crystal & symmetry & method & result \\
\hline
Sc2AgSi2 & P4/mbm & r²SCAN & imaginary part of the dielectric constant due to interband transitions at 3 eV 9.4; imaginary part of the dielectric constant due to interband transitions at 5 eV 9.5 \\
TiH2Se2 & C2/m & r2SCAN+rVV10 & imaginary part of the dielectric constant due to interband transitions at 0.5 eV 2.2; imaginary part of the dielectric constant due to interband transitions at 0.75 eV 8.0; imaginary part of the dielectric constant due to interband transitions at 1 eV 7.5; imaginary part of the dielectric constant due to interband transitions at 1.25 eV 8.2; imaginary part of the dielectric constant due to interband transitions at 1.5 eV 23; imaginary part of the dielectric constant due to interband transitions at 2 eV 3.9 \\
Zr6MoTe2 & P-62m & r²SCAN & imaginary part of the dielectric constant due to interband transitions at 3 eV 17; imaginary part of the dielectric constant due to interband transitions at 5 eV 8.2 \\
La5Si2B8 & P4/mbm & r²SCAN & imaginary part of the dielectric constant due to interband transitions at 0.5 eV 38; imaginary part of the dielectric constant due to interband transitions at 0.75 eV 33; imaginary part of the dielectric constant due to interband transitions at 1 eV 22; imaginary part of the dielectric constant due to interband transitions at 1.25 eV 18; imaginary part of the dielectric constant due to interband transitions at 1.5 eV 16; imaginary part of the dielectric constant due to interband transitions at 2 eV 14 \\
Ti3PO2 & P-3m1 & r²SCAN & imaginary part of the dielectric constant due to interband transitions at 3 eV 6.5; imaginary part of the dielectric constant due to interband transitions at 5 eV 4.6 \\
TbIr4B4 & P42/n & r²SCAN & imaginary part of the dielectric constant due to interband transitions at 3 eV 14; imaginary part of the dielectric constant due to interband transitions at 5 eV 10 \\
Ca2ZnSi3 & Imm2 & r²SCAN & imaginary part of the dielectric constant due to interband transitions at 0.5 eV 14; imaginary part of the dielectric constant due to interband transitions at 0.75 eV 9.4; imaginary part of the dielectric constant due to interband transitions at 1 eV 15; imaginary part of the dielectric constant due to interband transitions at 1.25 eV 15; imaginary part of the dielectric constant due to interband transitions at 1.5 eV 14; imaginary part of the dielectric constant due to interband transitions at 2 eV 11 \\
Ba2BiTe4 & C2/m & r2SCAN+rVV10 & imaginary part of the dielectric constant due to interband transitions at 0.5 eV 20; imaginary part of the dielectric constant due to interband transitions at 0.75 eV 6.8; imaginary part of the dielectric constant due to interband transitions at 1 eV 5.9; imaginary part of the dielectric constant due to interband transitions at 1.25 eV 17; imaginary part of the dielectric constant due to interband transitions at 1.5 eV 12; imaginary part of the dielectric constant due to interband transitions at 2 eV 6.8 \\